Crystal & Space group & Method & Result \\
\hline
HfZrAs & Pnma & r2SCAN & density of states at the Fermi level with spin-orbit coupling 0.69 per eV per atom \\
Ag$_2$SrNa$_2$Sb$_2$ & R-3m & r2SCAN+rVV10 & density of states at the Fermi level with spin-orbit coupling 0.008 per eV per atom \\
Ti5SiSb2 & I4/mcm & r2SCAN & density of states at the Fermi level with spin-orbit coupling 0.80 per eV per atom \\
Pt$_4$Ca$_2$Ge$_3$As & P-4m2 & r2SCAN & density of states at the Fermi level with spin-orbit coupling 0.43 per eV per atom \\
BeTh$_2$SiC & P2$_1$/m & r2SCAN & density of states at the Fermi level with spin-orbit coupling 0.32 per eV per atom \\
Sr2MnPt2 & Immm & r2SCAN & density of states at the Fermi level with spin-orbit coupling 0.51 per eV per atom \\
Rh$_4$Hf & I4/m & r2SCAN & density of states at the Fermi level with spin-orbit coupling 0.74 per eV per atom; atomization energy per atom with SOC 5.94 eV/atom \\
TlCuUSe4 & P21/m & r2SCAN+rVV10 & density of states at the Fermi level with spin-orbit coupling 0.17 per eV per atom \\